* MnCuP₄ in P2/m: DFT-PBEsol (remark: without LO-TO splitting) highest Γ-point phonon frequency 456 1/cm
* PdPtNi₂GeSi in P4mm, -2.4% uniaxial strain along [110], other dimensions held: r2SCAN+rVV10 calculated band gap 0.00 eV
* V9TiRe2 in Cmmm: DFT-HSE06 calculated band gap 0.00 eV
* WTlOBr₄ in C2/m, +0.8% biaxial strain in the (100) plane: r2SCAN+rVV10 longest Tl bond length in the first coordination shell 3.399 Å, out-of-plane strain ε⊥ for the (100) orientation -0.621 %
* Ni8Sn in I4/mmm, -3% biaxial strain in the (001) plane: DFT-r2SCAN lowest q = 0 optical phonon frequency ν_opt (minus sign if imaginary) 135.8 1/cm
* BaMn₂P₂ in P3̄m1: DFT-r2SCAN (remark: doubtful: it relaxed to a cell whose proportions differ from the given one's by over 8%) ΔHf -0.83 eV atom⁻¹
* HfZr₂TiO₈ in I4̄2m, +2% biaxial strain in the (001) plane: G0W0+BSE Eb (lowest direct exciton) 0.563 eV, lowest dipole-allowed exciton energy 4.850 eV, n(589 nm) with excitonic effects 2.287
* Sr₃CaO₄ in P4̄3m: DFT-r2SCAN average volume per atom 20.7 Å³ per atom
* hexagonal MoP, -1.5% biaxial strain in the (11-20) plane: PET-OMat-S (machine-learned potential) lowest q = 0 optical phonon frequency ν_opt (minus sign if imaginary) 390.2 1/cm
* Rb2PdF5 in P4/mmm, at 5 GPa: DFT-r2SCAN (remark: without LO-TO splitting) highest Γ-point phonon frequency 570 1/cm
* CdInSbS in R3m: DFT-PBEsol C44 15.61 GPa, Voigt-Reuss-Hill Poisson ratio ν_VRH 0.334, longitudinal wave velocity of the polycrystalline aggregate 3.678 km/s, shear sound speed (polycrystalline) 1.837 km/s, ΘD (elastic) 198.2 K
* AgInAu₂Sn₂ in R3m: AM05 (remark: doubtful: it includes the strain energy of another functional's geometry) ΔHf -0.17 eV atom⁻¹
* CuGaSnSe₄ in I4̄: DD-RSH-CAM calculated Eg (direct) 1.656 eV
* Sr₂SeTe in R3m: PET-OMAD-S (machine-learned potential) average lattice thermal conductivity at 300 K 3.725 W/(m K), κ_lat ⊥ c at 300 K 3.590 W/(m K), lattice thermal conductivity κL along c at 300 K 3.995 W/(m K), isotropic average of the lattice thermal conductivity tensor at 300 K in the absence of isotopic disorder 3.799 W/(m K)
* ZrGeSb in P4/nmm, -1% uniaxial strain along [001]: DFT-r2SCAN mean density of states in a window of roughly ±0.2 eV centred on EF 0.321 states/eV per atom, ΔE vs. the undeformed cell 1.261 meV atom⁻¹, uniaxial stress (tension positive) -1.948 GPa
* ZnCd₂C₃N₆ in C2/m, at 16 GPa: HISS+SOC average volume per atom 10.6 Å³ per atom